Computed values

* SrMnO4 in I41/amd: r²SCAN calculated band gap 0.00 eV
* RbTlS in C2/m: GGA-PBEsol Debye mean of the sound speeds 1.20 km/s, highest sound speed in any direction 2.71 km/s, lowest sound speed in any direction 0.66 km/s, acoustic impedance of a polycrystal 9.8 MRayl, least lattice thermal conductivity at 300 K by Cahill's model 0.22 W/(m K)
* ZnNiGa2S4 in I-4: r²SCAN shear modulus 39 GPa, Young's modulus 102 GPa
* LiCo2O4 in P2/m: r²SCANh largest atomic moment 0.93 μB, magnetisation 0.00 T, lead of parallel spins over the best other order -26 meV per magnetic atom
* PbFCl-type EuOCl in P4/nmm: the free ion's multiplets free f ion's effective moment at 300 K 3.1 μB
* CsMo3Te3 in P6_3/m: r²SCAN+rVV10 net magnetic moment 0.00 μB per atom
* Na2SnGeF6 in Pm: rev-vdW-DF2 formation energy -2.50 eV per atom
* TlZnCl3 in Cmcm: r²SCAN+rVV10 calculated band gap 3.60 eV
* KMnNi3As3 in Cmcm: r²SCAN+rVV10 volume 16.6 Å³ per atom
* FeRe2O8 in C2/m: r²SCAN+rVV10 density 5.65 g/cm³, energy above competing phases 8 meV/atom, cohesive energy 5.68 eV/atom, states at Fermi level 0.12 per eV per atom
* TmNi2Sn in Fm-3m, NSP calculation: r²SCAN (remark: 4f levels left out) calculated band gap 0.00 eV
* Rb2Cd2O3 in P2_1/c: r²SCAN density 5.42 g/cm³, energy above competing phases -7 meV/atom, cohesive energy 2.99 eV/atom